Task: estimate the r²SCAN result for uranium trialuminide (Pm-3m) (transition: Néel).
Answer: energy cost of spin disorder 67 meV per spin, fraction of the local moment magnitude retained in the spin-disordered state 99 % and pressure change ΔP induced by magnetic disorder 0.2 GPa